Computed values

When the elementary step CH3C(O)NCH* + O* → CH3C(O)NC* + OH* on Ru(10-15) is calculated with optB88-vdW//rev-vdW-DF2 (remark: not checked against measurements), the reaction energy relative to isolated adsorbed species, without coadsorbate interactions is 0.00 eV.
When the reaction SiCH3* + H* → CH4* + Si* on Mo(110) is calculated with RPBE//rev-vdW-DF2 (remark: not checked against measurements), the reaction energy relative to isolated adsorbed species, without coadsorbate interactions is 0.67 eV.